Calculated properties

When the molybdenum rhenium sulfide MoReS4 [C2/m] is calculated with HSE06+D3(BJ), the calculated energy gap is 0.00 eV.